First-principles data

formula & symmetry & case & method & remark & defect contribution to the mean phonon scattering rate at 2 THz [ns⁻¹] & defect contribution to the mean phonon scattering rate at 3 THz [ns⁻¹] & defect contribution to the mean phonon scattering rate at 4 THz [ns⁻¹] & defect contribution to the mean phonon scattering rate at 6 THz [ns⁻¹] & defect contribution to the mean phonon scattering rate at 8 THz [ns⁻¹] & defect contribution to the mean phonon scattering rate at 12 THz [ns⁻¹] \\
\hline
3C-SiC & F-43m & Li on Si's site, charge -1, 2 unpaired electrons, no free-carrier scattering, 1e20 defects/cm³ & HSE06 (partly with r2SCAN force constants) + T-matrix and Boltzmann transport & the same calculation in r2SCAN missed its lab check on dopants that give free carriers; the defect's scattering is probably a little low; leaves out scattering by the defect's spin or reorientation; rough, as its electronic state depends on the k-points & 0.50 & 2.7 & 9.3 & 61 & 150 & 100 \\